Simulation summary

Calculations on InGeTe3 (space group P-31m) with evGW0@r2SCAN yield a calculated smallest direct gap of 1.250 eV.